{"formula": "LaIr", "sg": "Fm-3m, #225", "xc": "PBE", "density ρ [g/cm^3]": 10.59, "cohesive energy (E_coh) [eV/atom]": 6.23, "density of states at the Fermi level [per eV per atom]": 0.12}